DFT results

Within r2SCAN, SnInLi (P63mc, #186) is found to have an energy of formation of -0.27 eV/atom.

cesium lead bromide (P63/mmc, #194) was studied in HSE06, where its calculated band gap equals 3.05 eV.